According to BEEF-vdW, ordered Cd$_{0.5}$Hg$_{0.5}$O in Pmmn, no. 59 (remark: doubtful: the cell and its end members may not have kept one structure) has a ΔE$_{mix}$ vs. Pnma HgO and Pnma CdO of 68.62 meV atom⁻¹.